| crystal | functional | result |
|---|---|---|
| gas-phase abstraction Hf(N(CH3)2)3Cp + H → Hf(CH3NCH2)(N(CH3)2)2Cp + H2 | ωB97X-D3(BJ) | Hirshfeld atomic charge of hafnium in product 1 0.60 e; newly formed H–H bond length in the second product 0.76 Å; Mayer BO (new H-H bond, product 2) 1.00 |
| the gas-phase abstraction Hf(N(CH3)2)4 + CH3 → Hf(CH3NCH2)(N(CH3)2)3 + CH4 | ωB97X-D3(BJ) | Hirshfeld atomic charge of hafnium in product 1 0.71 e; new C–H bond length in the second product 1.10 Å; MBO(C–H) for the new bond in the second product 1.00; C Hirshfeld charge (product 2) -0.17 e |